Simulation summary

Formula; Theory; Remark; Energy of the defect at the boundary minus that of the same defect in bulk RuAl [eV]
diffusion of the pair of substitutional Ag and a vacancy on Ru sites along the Σ5 (310)[001] symmetric tilt grain boundary in CsCl-type RuAl; PBEsol; not checked against measurements; -1.43